First-principles data

Q: What does PET-OMAD-S (machine-learned potential) give for the tin hafnium zirconium sulfide Sn₄HfZr₃S₁₂ (space group Pm)?
A: The polycrystalline shear wave velocity is 1.983 km/s and the elastic-constant Debye temperature TD is 230.0 K.

Q: What does r²SCAN give for a (010) slab of indium gallium antimonide In₂GaSb₃ (space group Imm2) (20.3 Å thick film)?
A: The surface formation energy is 0.48 J/m2.

Task: estimate the HSEsol result for a (101̄0) slab of Ge₅Si (space group P6̄2m) (hydrogen-terminated film, 11.9 Å thick).
Answer: calculated band gap 1.39 eV

Q: What does PBEsol give for a (110) slab of Ti₃RhZn₂ intermetallic (space group P4mm) (8.8 Å thick film)?
A: The calculated band gap is 0.00 eV.

Q: What does PBEsol give for La2CdAs4 (space group P-4m2)?
A: The near-Fermi-level density of states (DOS, window half-width ≈ 0.4 eV) is 0.253 states/eV per atom.

Task: estimate the r²SCAN result for the (100) surface of AgCuF3 (space group Pnma) (5.5 Å film) (remark: doubtful).
Answer: ionization potential (IP) 6.37 eV

Q: What does r²SCAN give for the neutral scandium vacancy (5-fold site) in Sc₅Fe₂Cu intermetallic (space group Fmmm) (32-site supercell)?
A: The near-Fermi-level density of states (DOS, window half-width ≈ 0.4 eV) is 0.941 states/eV per atom, the spin polarisation of the electronic states near the Fermi level is -22.30 %, the total magnetic moment per cell is 7.746 Bohr magnetons and the maximum local spin moment is 2.471 Bohr magnetons.

Task: estimate the r²SCAN result for Sn substituting for In (next to 12 Cu, 3 Hf and 1 In) in HfCu8In3 (space group Cm) (1 in 9).
Answer: near-Fermi-level density of states (DOS, window half-width ≈ 0.4 eV) 0.292 states/eV per atom

Task: estimate the r2SCAN+rVV10 result for a (100) slab of barium copper oxide Ba₂CuO₃ (space group Immm) (9.4 Å thick film).
Answer: near-Fermi-level density of states (DOS, window half-width ≈ 0.2 eV) 0.241 states/eV per atom

Task: estimate the PBEsol result for Mg2Cd5HgTe8 (space group Cm).
Answer: ΔEf -0.46 eV/atom

Q: What does PET-OMAD-S (machine-learned potential) give for the (101) surface of CaTaIr (space group P4/nmm) (11.2 Å film)?
A: The surface formation energy is 1.53 J/m2.

Q: What does LDA give for a neutral Zr-on-Hf antisite (site 2 of 4) in a sheet of Hf4ZrSe8Te2 (30-atom cell) (remark: doubtful: the cell may not be fully relaxed)?
A: The calculated energy gap between occupied and unoccupied states is 0.059 eV.

Task: estimate the r2SCAN+rVV10 result for neutral yttrium on the scandium site (site 2 of 3) in yttrium scandium sulfide YSc₅S₆ (space group C2/m) (36-atom supercell, referenced to the pure elements).
Answer: formation enthalpy -0.21 eV

Task: estimate the HSE06 result for a neutral O vacancy in Ba2ScRuO6 (space group Fm-3m) (30-atom cell, from the pure elements) (remark: not the ground state; doubtful: it includes the strain energy of another functional's geometry).
Answer: formation enthalpy 3.84 eV

Q: What does PBEsol give for Ag4CuIn (space group P4/mmm)?
A: The volume is 16.7 Å³ per atom.

Q: What does HSE03 give for a (100) slab of strontium copper zinc germanide SrCuZnGe₂ (space group P4/nmm) (6.4 Å thick film) (remark: doubtful: it includes the strain energy of another functional's geometry)?
A: The surface formation energy is 0.81 J/m2.

Task: estimate the r²SCAN result for LaLuO₃ (lanthanum lutetium oxide) (space group R3̄).
Answer: ΔEf -3.77 eV/atom

Task: estimate the r²SCAN result for a sulfur atom occupying a nitrogen lattice site (site 2 of 8) in scandium indium nitride ScInN₂ (space group R3m) (1 in every 24 substituted).
Answer: calculated widest gap in the density of states around EF 1.137 eV and calculated energy gap between occupied and unoccupied states 0.000 eV

Task: estimate the PBEsol result for a neutral P-on-Al antisite in Ga3Al2P3Sb2 (space group Cm) (30-atom cell, from the pure elements).
Answer: formation enthalpy 2.47 eV

Task: estimate the LDA result for NiCu₃ intermetallic (space group R3̄m).
Answer: near-Fermi-level density of states (DOS, window half-width ≈ 0.4 eV) 0.635 states/eV per atom

Task: estimate the HSE06 result for In₂GaP₂Sb (space group Cm).
Answer: calculated widest gap in the density of states around EF 0.618 eV and calculated energy gap between occupied and unoccupied states 0.618 eV

Task: estimate the PBEsol result for neutral interstitial selenium in Pb₈S₅Se₃ (space group Pmm2) (32-atom supercell, referenced to the pure elements).
Answer: formation enthalpy 1.66 eV

Task: estimate the HSE06 result for the neutral selenium vacancy (site 1 of 6) in Cd₅Hg₃Se₆Te₂ (space group P1) (32-site supercell).
Answer: calculated widest gap in the density of states around EF 1.382 eV and calculated energy gap between occupied and unoccupied states 1.382 eV

Q: What does HSE06 give for a bismuth atom occupying a tin lattice site in AgCuZnSnTe₄ (space group I4̄) (1 in every 4 substituted)?
A: The calculated energy gap between occupied and unoccupied states is 0.000 eV.

Q: What does r2SCAN+SOC give for a (010) slab of Y₈ZnAl₂ intermetallic (space group C2/m) (7.6 Å thick film)?
A: The electron work function is 3.34 eV.

Task: estimate the r²SCAN result for the tin silicide SnSi₉ (space group I4̄).
Answer: lattice constant a 8.761 angstrom and unit-cell parameter c 5.550 angstrom

Task: estimate the r²SCAN result for a sulfur atom occupying an arsenic lattice site in Cs₃As (tricesium arsenide) (space group P6₃cm) (1 in every 6 substituted).
Answer: lattice constant a 10.87 angstrom, unit-cell parameter c 11.24 angstrom, average distance from the dopant site to its 11 nearest neighbors 3.919 angstrom and ΔV/V (per-atom volumes) 0.224 %

Task: estimate the TM result for a (112̄0) slab of tantalum tungsten nitride TaWN (space group P3m1) (4.6 Å thick film).
Answer: near-Fermi-level density of states (DOS, window half-width ≈ 0.2 eV) 0.850 states/eV per atom

Task: estimate the PBEsol result for a (001) slab of calcium magnesium fluoride CaMgF₄ (thickness: approx. 8 Å, indexing: ordered cell, substitution: H for outermost F).
Answer: calculated band gap 4.52 eV

Task: estimate the rVV10 result for a neutral Ru vacancy in RuI3 (space group P-31m) (24-atom cell, I-rich) (remark: doubtful: the reference from which the result counts may be unsound).
Answer: formation enthalpy -1.31 eV

Q: What does PBEsol give for CoNi₃ intermetallic (space group R3̄m)?
A: The elastic stiffness coefficient c12 is 158.5 GPa, the elastic stiffness coefficient c13 is 123.3 GPa, the elastic stiffness coefficient c33 is 450.3 GPa, the elastic stiffness coefficient c44 is 98.19 GPa, the maximum local spin moment is 1.688 Bohr magnetons and the Poisson's ratio (Voigt–Reuss–Hill average) is 0.288.
Experiment gives CoNi3 (Fm-3m) an ordered moment of 1.9 μB (for Co, neutron diffraction).

Q: What does PET-OMat-S (machine-learned potential) give for Ni₂Cu₇ intermetallic (space group P3̄1m)?
A: The incompressibility is 157 GPa.